Simulation summary

Within hybrid DFT (HSE06), a substitutional Y impurity (YGe) in alpha-germanium (at the measured lattice, charge 0, spin 1/2, about C3v symmetry, nucleus: Y with 10 Ge at 2.69 to 3.58 Å, part of the defect, 3.58 Å from the atom with the most spin) (remark: this charge is never the stable one; probably depends on the cell's size; sensitive to the k-mesh; the isotropic part lacks core polarization) is found to have a smallest-magnitude principal value of the ⁸⁹Y hyperfine tensor of -49.3 MHz, an intermediate-magnitude principal component of A(⁸⁹Y) of -49.3 MHz and a ⁸⁹Y hyperfine A-tensor eigenvalue of largest magnitude of -53.1 MHz.

Within PBEsol on r²SCAN geometries, Cr migration by the vacancy mechanism in RhAl in Pm-3m (on Rh's site, paired with a vacancy of Rh) (remark: not checked against measurements; an upper bound; activation energies built on it missed their lab check) is found to have a migration barrier in all three dimensions of 3.57 eV and a highest saddle-point energy for solute jumps, relative to the most stable solute–vacancy pair of 3.11 eV.

A Si atom (bonded to 4 N at 1.69 to 1.94 Å; 2.7 Å from the defect's centre; 6.4 Å into the amorphous Si3N4 from the other interface) at an N vacancy (charge +1; 6.2 Å into the amorphous Si3N4 from the interface) in a stack of SiO2 on Si3N4 was studied in r²SCAN ΔSCF on HSE06 geometries (remark: atoms' shifts narrowly missed their lab check; one small model of the interface; the frozen core made Si's shifts 12% too large in test molecules), where its Si 2p binding energy shift relative to the average inside the defect-free amorphous Si3N4 equals 1.14 eV.

germanium Ge-Ge bond oxidation (aqueous, oxidizer H2SO5, cluster model GeH(GeH3)(OH)-GeH3) (stepwise oxidation by 1 molar preassociated etchant with 3 added explicit waters) was studied in r²SCAN-D4/SMD//B3LYP-D4 (remark: this method missed its lab check; the change with temperature is unreliable; B3LYP-D4 and ωB97M-V disagree, so the saddle may be misplaced; ωB97M-V's barriers for Ge and SiGe are far above those from measured etch rates), where its log10 k (Eyring, per bond, k in s⁻¹, 80 °C, 1 M preassociated etchant) equals 2.9 and its log10 k (Eyring, per bond, k in s⁻¹, 130 °C, 1 M preassociated etchant) equals 3.1.

Hf on La's site next to interstitial O in hexagonal La2O3 in P-3m1 (charge 0, spin 1/2, about Cs symmetry, nucleus: La with 7 O at 2.37 to 2.71 Å, 2.56 Å from the atom with the most spin, mean of 2 alike) was studied in DD-PBE0 on HSE06 geometries (remark: this charge is never the stable one), where its net spin within the atom's Voronoi cell equals -0.002 electrons.

Within HSE06 (partly with r²SCAN force constants) + T-matrix and Boltzmann transport, Mg in an interstitial position (Mg_i) in wurtzite zinc monoxide (1E20 defects/cc, defect charge +2, free-carrier scattering off) (remark: the same calculation in r2SCAN missed its lab check on dopants that give free carriers; the defect's scattering is probably a little low; the longest shear waves are probably too slow; rough, as an atom is too loosely held to be harmonic) is found to have an avg. phonon-defect scattering rate (ΔIFC only, f = 0.5 THz) of 27 ns⁻¹ and an avg. phonon-defect scattering rate (ΔIFC only, f = 1 THz) of 7.4 ns⁻¹.

Within DD-r²SCAN, an Au substitutional on Ga (AuGa) in beta-gallium sesquioxide in C2/m (on Ga bonded to 6 O at 2.00 Å on average, magnetization 0 μB per cell at charge +2 and 1 μB per cell at charge +1) (remark: from an extrapolated curve; such barriers missed their lab check, and real ones can be far lower) is found to have a height of the crossing point above the initial-state minimum in the configuration coordinate diagram, electron capture at q = +2 of 1.51 eV.

Within r²SCAN on HSE06 geometries, a N–Sn defect pair (NO–SnHf) in monoclinic hafnium(IV) oxide in P21/c (S = 1/2 center of charge 0 and roughly C1 symmetry, on the O site coordinated by 3 Hf at 2.08 Å on average) (remark: this charge is never the stable one) is found to have a total spin population on the Hf atoms of -0.01 electrons, a total spin population on the N atoms of 0.87 electrons, a total spin population on the O atoms of 0.15 electrons and a total spin population on the Sn atoms of 0.00 electrons.

Within ωB97M-V/SMD//B3LYP-D4, the intermediate in the aqueous cleavage of the Si-Si bond of SiH(OH)-Si on an edge of a ten-atom cage cut from silicon and capped with H, as on a (100) face (a cluster model of silicon) by acid hydrolysis with H3O⁺ (3 further explicit waters, etchant at 1 mol/L, direct path with no adduct; at this point: with the bond broken and a new group on the center) is found to have a central Si atomic charge (IAO) of 1.24 e and an IAO partial charge of the leaving silicon atom of -0.38 e.

Within r²SCAN molecular dynamics, the recoil ejection of SO2 from the surface of monolayer of MoS2, then modified (S replaced by 2 O: 2.9 per nm²) (kick along the outward normal to the group SO2 as a whole with ligands that it shared with its neighbours, which has 1 S-O and 1 O-Mo bonds to the surface and whose S lies 0.87 Å below the highest atom, 1.40 nm² cell at 0 K, one trajectory after a recoil of 2.577 eV) (remark: may be off, as the trajectory didn't conserve energy well) is found to have a magnetization integrated over the atomic spheres of the SO2 at 20.04 fs of 0.02 μB, a magnetization integrated over the atomic spheres of the SO2 at 44.04 fs of 0.01 μB, a magnetization integrated over the atomic spheres of the SO2 at 80.04 fs of 0.13 μB, a magnetization integrated over the atomic spheres of the SO2 at 266.04 fs of 0.58 μB, a magnetization integrated over the atomic spheres of the SO2 at 401.03 fs of 0.00 μB and a magnetization integrated over the atomic spheres of the SO2 at 452.03 fs of 0.00 μB.

A Ga atom (bonded to 4 O; 2.43 Å from the defect) at interstitial H (charge +1; as a hydroxyl; nearest metals Ga at 2.4 Å, Ga at 2.5 Å, Ga at 2.5 Å, Ga at 2.6 Å and In at 3.2 Å) in amorphous InGaO_x (In/Ga = 1/1) was studied in HSE06 on r²SCAN geometries (remark: such values missed their lab check; a learned potential made the glass), where its ⁷¹Ga quadrupole coupling C_Q (eQV_zz/h) equals 28.3 MHz.

Within hybrid DFT (HSE06), a V_O–2H complex near the Al2O3/Al0.25Ga0.75N(0001) interface (interface 1, Al0.25Ga0.75N (0001) (Ga face)/amorphous Al2O3, d = 0.8 Å into the Al2O3) (remark: one site in one model; a nearby site is lower; a lower state of another sort isn't counted; a lower structure may be missing; the passivant doesn't stay bonded at the defect; includes a wider rearrangement of the stack; its depth differs with its charge; not checked against measurements) is found to have a binding energy (positive if bound) relative to 2 separate atoms of interstitial H 4.8 Å into the amorphous Al2O3 (Fermi level at the VBM of Al0.25Ga0.75N) of -1.74 eV.